Formula  Symmetry  Case  Theory  Calculated band gap [eV]
S2 Se1 Te1 Ti2  Cm, monoclinic  at 1 GPa  mBEEF  0.0